DFT results

With r²SCAN, we obtain for a Ga atom (with a share of the trapped electrons; neighbours O at 1.88, 1.96, 2.00 and 2.22 Å; nearest metal In at 2.86 Å; 1.57 Å from the defect) at an O vacancy with one H 2.1 Å away (charge -1; as H on metal; the missing O was bonded to 2 In and 1 Ga; the metals nearest to the vacant site are Ga at 1.6 Å, In at 2.0 Å, In at 2.2 Å, In at 3.7 Å and Ga at 3.7 Å) in amorphous In-Ga-O with In:Ga = 1:1 (remark: a learned potential made the glass; it may ionize in a larger cell; metals trap two of the electrons, and in HSE06 such forms are almost never as stable as charge +1) a s-electron gain inside the atomic sphere vs. the same atom with no defect of 0.07.
Calculations on a Ga atom (with a share of the trapped electrons; neighbours O at 1.88, 1.91, 1.95 and 2.11 Å; nearest metal Ga at 2.49 Å; 2.09 Å from the defect) at an O vacancy holding one H (charge -1; as H on metal; the missing O was bonded to 2 In and 2 Ga; nearest metals In at 1.9 Å, Ga at 2.1 Å, In at 2.2 Å, Ga at 2.3 Å and Ga at 3.4 Å) in amorphous In-Ga-O with In:Ga = 2:1 with r²SCAN (remark: a learned potential made the glass; it may ionize in a larger cell; metals trap two of the electrons, and in HSE06 such forms are almost never as stable as charge +1; includes a lasting rearrangement of the glass) yield a s-electron gain inside the atomic sphere vs. the same atom with no defect of 0.07.
Calculations on a Ga atom (with a share of the trapped electrons; neighbours O at 1.88, 1.90 and 1.90 Å; nearest metal Ga at 2.39 Å; 1.27 Å from the defect) at an O vacancy with one H 3.7 Å away (charge -1; as H on metal; the missing O was bonded to 1 Ga and 3 Zn; the metals nearest to the vacant site are Ga at 1.3 Å, Ga at 1.7 Å, Zn at 2.3 Å, Zn at 3.3 Å and Zn at 3.4 Å) in amorphous In-Ga-Zn oxide (In:Ga:Zn = 1:3:6) with r²SCAN (remark: a learned potential made the glass; metals trap two of the electrons, and in HSE06 such forms are almost never as stable as charge +1) yield a s-electron gain inside the atomic sphere vs. the same atom with no defect of 0.10.
Calculations on an In atom (with a share of the trapped electrons; neighbours O at 2.18, 2.48 and 2.50 Å; nearest metal Zn at 3.24 Å; 2.26 Å from the defect) at an O vacancy holding two H (charge 0; as one H on metal and a hydroxyl; the missing O was bonded to 3 In; nearest metals In at 2.0 Å, In at 2.2 Å, In at 2.3 Å, Zn at 3.0 Å and In at 3.2 Å) in InGaZnO₄ in the amorphous phase with r²SCAN (remark: a learned potential made the glass; includes a lasting rearrangement of the glass) yield a s-electron gain inside the atomic sphere vs. the same atom with no defect of 0.43.
With r²SCAN, we obtain for an In atom (with a share of the trapped electrons; neighbours O at 2.13, 2.27, 2.28, 2.34 and 2.43 Å; nearest metal In at 2.88 Å; 1.66 Å from the defect) at an O vacancy (charge 0; the missing O was bonded to 3 In; nearest metals In at 1.3 Å, In at 1.7 Å, In at 3.4 Å, Zn at 3.5 Å and In at 3.5 Å) in amorphous In-Zn-O with In:Zn = 2:1 (remark: a learned potential made the glass; the structure isn't a minimum in HSE06; it may ionize in a larger cell; includes a lasting rearrangement of the glass) a s-electron gain inside the atomic sphere vs. the same atom with no defect of 0.08.
Calculations on a Zn atom (with a share of the trapped electrons; neighbours O at 1.93, 2.04 and 2.14 Å; nearest metal In at 2.77 Å; 3.76 Å from the defect) at interstitial H (charge -1; as a hydroxyl; nearest metals Zn at 2.5 Å, Zn at 2.7 Å, In at 2.8 Å, In at 2.8 Å and In at 3.0 Å) in amorphous In-Zn-O with In:Zn = 1:1 with r²SCAN (remark: a learned potential made the glass; it may ionize in a larger cell; metals trap two of the electrons, and in HSE06 such forms are almost never as stable as charge +1) yield a s-electron gain inside the atomic sphere vs. the same atom with no defect of 0.04.
With r²SCAN, we obtain for a Ga atom (with a share of the trapped electrons; neighbours O at 1.92, 1.93 and 1.94 Å; nearest metal Zn at 2.45 Å; 1.74 Å from the defect) at an O vacancy (charge 0; the missing O was bonded to 1 In, 1 Ga and 1 Zn; nearest metals Ga at 1.7 Å, Zn at 1.8 Å, Zn at 2.6 Å, In at 2.9 Å and Ga at 3.7 Å) in amorphous In-Ga-Zn oxide (In:Ga:Zn = 2:1:2) (remark: a learned potential made the glass) a s-electron gain inside the atomic sphere vs. the same atom with no defect of 0.13.
Calculations on an In atom (with a share of the trapped electrons; neighbours O at 2.12, 2.16, 2.18 and 2.44 Å; nearest metal Ga at 2.70 Å; 1.44 Å from the defect) at an O vacancy with one H 2.9 Å away (charge -1; as H on metal; the missing O was bonded to 2 In, 1 Ga and 1 Zn; the metals nearest to the vacant site are In at 1.4 Å, Ga at 1.7 Å, In at 2.5 Å, Zn at 2.5 Å and In at 3.6 Å) in a-In–Ga–Zn–O with cation ratio In:Ga:Zn = 3:1:1 with r²SCAN (remark: a learned potential made the glass; metals trap two of the electrons, and in HSE06 such forms are almost never as stable as charge +1) yield a s-electron gain inside the atomic sphere vs. the same atom with no defect of 0.14.
With r²SCAN, we obtain for a Ga atom (with a share of the trapped electrons; neighbours O at 1.91, 1.91, 2.04 and 2.28 Å; nearest metal Ga at 2.46 Å; 4.2 Å from the defect) at interstitial H (charge -1; as a hydroxyl; nearest metals Zn at 2.4 Å, Ga at 2.4 Å, Ga at 2.4 Å, Zn at 2.5 Å and Ga at 2.6 Å) in amorphous Ga-Zn-O with Ga:Zn = 2:1 (remark: a learned potential made the glass; metals trap two of the electrons; includes a lasting rearrangement of the glass) a s-electron gain inside the atomic sphere vs. the same atom with no defect of 0.05.
Calculations on an In atom (with a share of the trapped electrons; neighbours O at 2.20, 2.22, 2.30, 2.41 and 2.42 Å; nearest metal In at 2.84 Å; 1.85 Å from the defect) at an O vacancy with one H 2.1 Å away (charge -1; as H on metal; the missing O was bonded to 3 In; the metals nearest to the vacant site are In at 1.6 Å, In at 1.8 Å, In at 2.1 Å, In at 3.6 Å and In at 3.8 Å) in In₂O₃ in the amorphous phase with r²SCAN (remark: a learned potential made the glass; it may ionize in a larger cell; metals trap two of the electrons, and in HSE06 such forms are almost never as stable as charge +1) yield a s-electron gain inside the atomic sphere vs. the same atom with no defect of 0.15.
With r²SCAN, we obtain for a Ga atom (with a share of the trapped electrons; neighbours O at 1.87, 1.99 and 2.01 Å; nearest metal Ga at 2.53 Å; 1.18 Å from the defect) at an O vacancy with one H 2.0 Å away (charge -1; as H on metal; the missing O was bonded to 3 Ga; the metals nearest to the vacant site are Ga at 1.2 Å, Ga at 1.5 Å, Ga at 2.9 Å, Ga at 3.3 Å and Ga at 3.5 Å) in amorphous Ga-Zn-O with Ga:Zn = 5:1 (remark: a learned potential made the glass; metals trap two of the electrons; includes a lasting rearrangement of the glass) a s-electron gain inside the atomic sphere vs. the same atom with no defect of 0.11.
With r²SCAN, we obtain for a Ga atom (with a share of the trapped electrons; neighbours O at 1.84, 1.90 and 1.93 Å; nearest metal Ga at 2.64 Å; 1.62 Å from the defect) at an O vacancy (charge 0; the missing O was bonded to 1 In and 3 Ga; nearest metals Ga at 1.6 Å, Ga at 1.7 Å, Ga at 2.3 Å, In at 2.7 Å and Ga at 3.2 Å) in amorphous In-Ga-O with In:Ga = 1:2 (remark: a learned potential made the glass) a s-electron gain inside the atomic sphere vs. the same atom with no defect of 0.07.